## P segregated at the Σ9 (221)[1-10] symmetric tilt grain boundary in fcc Rh, substituting for Rh 0.9 Å from the boundary plane, one solute atom per 0.87 nm²
r²SCAN results
remark: this method missed its lab check; the solute relaxes over 1 Å off that site
segregation energy from a substitutional site in bulk Rh (negative if bound): -0.63 eV